First-principles data

- β-Si₃N₄(0001) surface terminated with 6.0 NH₂ and 6.0 NH per nm², loss peak (mostly the N-H stretch of weakly hydrogen-bonded NH bonded to two Si) in the infrared difference spectrum (after less before, reacting groups only, field normal to the surface, 20 cm-1 line width) of the step N-H* + SiMe2(NMe2)2 → N-SiMe2(NMe2)* + HNMe2, computational cell 1.5 nm² in area: r2SCAN+rVV10 (remark: not checked against measurements; the product may have lower forms) loss of infrared intensity per cell, expressed as that of a single line of equal height 11 km/mol